formula, space group, theory, E_f [eV/atom]
LaYAgZn, F-43m, PBEsol, -0.27